According to LAK on r2SCAN geometries, a Ga atom (bonded to 5 O; 2.47 Å from the defect) at interstitial H (charge -1; as a hydroxyl; nearest metals Ga at 2.5 Å, Ga at 2.6 Å, Zn at 2.6 Å, Ga at 2.8 Å and Zn at 2.9 Å) in amorphous InGaZnO4 (cooled at 270 K/ps) (remark: such values missed their lab check; a learned potential made the glass; it may ionize in a larger cell; metals trap two of the electrons, and in HSE06 such forms are almost never as stable as charge +1) has a ⁷¹Ga C_Q of -15.8 MHz.